DFT results

formula; case; method; remark; result
H-terminated Si₀.₅Ge₀.₅(001)-(2×1) apart from the reaction site, pseudomorphically strained to Si (−2.0%); reaction SiH2Cl2(g) → SiH2Cl* + Cl* (dissociative adsorption) at the two atoms of one dimer (bare Si and bare Si), 2.36 nm² cell; HSE06-D3(BJ)//r2SCAN+rVV10; "not checked against measurements; one random arrangement of the alloy"; "binding energy before reaction (negative if bound) -0.53 eV; energy of reaction, from isolated reactants to product -2.56 eV"
otherwise Cl-covered Ge(001) with a (2×1) reconstruction; reaction SiH3CH3(g) → SiH2CH3* + H* (dissociative adsorption) at the two atoms of one dimer (bare Ge and bare Ge), 2.56 nm² cell; HSE06-D3(BJ)//r2SCAN+rVV10; not checked against measurements; "binding energy before reaction (negative if bound) -1.04 eV; energy of reaction, from isolated reactants to product -1.92 eV"
α-cristobalite SiO2(101) with 4.9 NH2 per nm²; reaction N-H* + Sn(NMe2)4 → N-Sn(NMe2)3* + HNMe2 (first ligand exchange), 1.63 nm² cell; ωB97M-V//r2SCAN+rVV10; "not checked against measurements; the surface is metastable, as it has a lower form"; "binding energy before reaction (negative if bound) -0.91 eV; energy of reaction between isolated reactants and isolated products -0.73 eV; reaction energy at the most stable site found, from separated reactants to separated products -0.84 eV; reaction energy to the adsorbed product state, referenced to the separated reactants, before desorption -0.82 eV; energy required to desorb the gaseous product 0.09 eV"
adsorbate-free InP(001) in the 2×4 mixed-dimer structure; "reaction GaCl3(g) → GaCl2* + Cl* (dissociative adsorption; GaCl2 goes to the P atom and Cl to the In atom) at the two atoms of one dimer (bare In and bare P), 2.77 nm² cell"; RPBE//r2SCAN+rVV10; not checked against measurements; "binding energy before reaction (negative if bound) -1.31 eV; energy of reaction, from isolated reactants to product -0.96 eV"
otherwise H-covered Si(001)-2×1; reaction SiH3Cl(g) → SiH3* + Cl* (dissociative adsorption) at neighbouring atoms of two dimers in one row (bare Si and bare Si), 2.36 nm² cell; HSE06-D3(BJ)//r2SCAN+rVV10; not checked against measurements; "binding energy before reaction (negative if bound) -0.46 eV; energy of reaction, from isolated reactants to product -2.72 eV"
stepped (000-1) surface of 4H-SiC (bilayer step height), all other surface sites capped by H; reaction SiH3CH3(g) → SiH2CH3* + H* (dissociative adsorption) at two neighbouring atoms of a step's edge (bare Si and bare Si), 2.62 nm² cell; HSE06-D3(BJ)//r2SCAN+rVV10; "not checked against measurements; a structure isn't fully relaxed; its electronic state is in doubt"; "binding energy before reaction (negative if bound) -0.39 eV; energy of reaction, from isolated reactants to product -3.28 eV"
fluorinated wurtzite ZnO(10-10) with 11.9 F/nm²; ligand transfer F* + Al(C2H5)3 → C2H5* + AlF(C2H5)2, which hands C2H5 to a top Zn atom (originally bonded to 4 F and 1 O), 1.34 nm² cell; rev-vdW-DF2//r2SCAN+rVV10; "not checked against measurements; a structure isn't fully relaxed; its electronic state is in doubt; the surface is metastable, as it has a lower form"; initial-state adsorption energy E_ads (negative values indicate binding) -1.18 eV
β-phase Si₃N₄(0001) at coverages of 6.0 NH₂ nm⁻² and 6.0 NH nm⁻²; "reaction N-SiH2I* + NH2 → N-SiHI* + NH3 (hydrogen abstraction by a radical; following N-H* + SiH2I2 → N-SiH2I* + HI; the grafted Si is bonded to one NH of the surface), 1.50 nm² cell"; r2SCAN+rVV10; "not checked against measurements; no other adsorption site was searched"; initial-state adsorption energy ΔE_ads (negative if energetically favourable) -0.24 eV
bare monoclinic HfO2(-111); reaction SiMe3(NMe2) → SiMe3* + NMe2* (dissociative adsorption), 1.31 nm² cell; r2SCAN+rVV10; not checked against measurements; "binding energy before reaction (negative if bound) -1.40 eV; energy of reaction, from isolated reactants to product -1.48 eV; reaction energy ΔE, separated reactants → product, at the most favorable site found -1.93 eV"
clean Si₀.₇₅Ge₀.₂₅(001)-(2×1), coherently strained to the Si lattice constant (−1.0%); "reaction AsH3(g) → AsH2* + H* (dissociative adsorption; AsH2 goes to the Si atom and H to the Ge atom) at the two atoms of one dimer (bare Si and bare Ge), 2.36 nm² cell"; RPBE//r2SCAN+rVV10; "not checked against measurements; one random arrangement of the alloy"; "binding energy before reaction (negative if bound) -0.39 eV; energy of reaction, from isolated reactants to product -1.29 eV"
hydroxylated β-Ga2O3(010), with 5.8 terminal OH and 5.8 bridging OH per nm²; reaction OH* + MeSO3H → O3SMe* + H2O (surface group's replacement), 1.37 nm² cell; RPBE//r2SCAN+rVV10; not checked against measurements; "binding energy before reaction (negative if bound) 0.11 eV; energy of reaction between isolated reactants and isolated products -0.28 eV; reaction energy to the adsorbed product state, referenced to the separated reactants, before desorption -0.38 eV; energy required to desorb the gaseous product 0.10 eV"
bare amorphous Al2O3; etch step HCl(g) → Cl (on 1 Al) + H (on 1 O) (HCl splitting its H-Cl bond, starting over Al and O), 1.11 nm² cell; rev-vdW-DF2//r2SCAN+rVV10; "not checked against measurements; one patch of a glass that a learned potential made"; "binding energy of the reactant to the surface (negative if bound) -0.55 eV; ΔE_rxn from isolated reactants to product -2.20 eV"
hydroxylated monoclinic ZrO₂(-111) surface with a bridging OH density of 4.5 nm⁻²; "reaction O-Zr(C5H5)(NMe2)2* + O3 → O-Zr(NMe2)2(C5H5O3)* (oxidant's insertion; following O-H* + ZrCp(NMe2)3 → O-Zr(C5H5)(NMe2)2* + HNMe2; the grafted Zr is bonded to two O of the surface), 1.33 nm² cell"; HSE06-D3(BJ)//r2SCAN+rVV10; "not checked against measurements; an electron probably moves on adsorption; the surface has already gained unpaired spins"; binding energy before reaction (negative if bound) -1.13 eV
clean (10-10) surface of GaN; "reaction AsH3(g) → AsH2* + H* (dissociative adsorption; AsH2 goes to the Ga atom and H to the N atom) at two bonded surface atoms (bare Ga and bare N), 1.32 nm² cell"; rev-vdW-DF2//r2SCAN+rVV10; not checked against measurements; "binding energy before reaction (negative if bound) -0.73 eV; energy of reaction, from isolated reactants to product -2.36 eV"
clean GaAs(001) beta2(2x4); reaction Zn(CH3)2(g) → ZnCH3* + CH3* (dissociative adsorption) at the two atoms of one dimer (bare As and bare As), the dimer is a top one, 2.55 nm² cell; rev-vdW-DF2//r2SCAN+rVV10; not checked against measurements; "binding energy before reaction (negative if bound) -0.36 eV; energy of reaction, from isolated reactants to product -0.50 eV"